Calculated properties

Within r²SCAN, the (11-20) facet of rhombohedral ordered CdSe$_{0.75}$Te$_{0.25}$ in R3m (4.4 Å slab) is found to have an electron affinity (EA) of 3.59 eV.
Within r²SCAN+SOC, a neutral Ta-site vacancy ($\mathrm{v_{Ta}}$) (site 1 of 3) in trigonal VTaC$_2$ in P3 (36-atom supercell, elemental reference states) (remark: doubtful: it includes the strain energy of another functional's geometry) is found to have an E$_f$ of 7.41 eV.
The (010) surface of HfZrW2C4 in C2/m (4.7 Å film) was studied in r²SCAN, where its density of states N(E) averaged over approximately E$_F$ ± 0.2 eV equals 0.449 states/eV per atom.
N substituting for O (6-fold site) in Na4NpO5 in I4/m (1 in 15) was studied in MVS, where its theoretical energy gap between occupied and unoccupied states equals 0.000 eV.